α-quartz SiO2(0001) with 9.7 geminal silanols per nm², reaction O-H* + SiMe3(NMe2) → O-SiMe3* + HNMe2 (first ligand exchange), 1.44 nm² cell
functional: ωB97M-V//r²SCAN+rVV10 with a CCSD(T) cluster correction
remark: not checked against measurements
precursor-state adsorption energy before reaction (negative = bound): -0.70 eV
energy of the separated products relative to the separated reactants: -0.87 eV
energy of reaction from isolated reactants to adsorbed products, before any product desorbs: -1.23 eV
energy of desorption of the gaseous product: 0.36 eV

otherwise hydrogen-covered silicon (111) surface, reaction SiH3Cl(g) → SiH2Cl* + H* (dissociative adsorption) at two neighbouring top atoms (bare Si and bare Si), 1.15 nm² cell
functional: RPBE//r²SCAN+rVV10
remark: not checked against measurements
precursor-state adsorption energy before reaction (negative = bound): 0.15 eV
overall reaction energy, from the separated reactants to the product: -1.98 eV